PBEsol gives the neutral point defect Ag_{i} in AuAg5 in P-3m1 (periodic cell with 24 atoms) a largest shift of a host atom of 0.892 Å.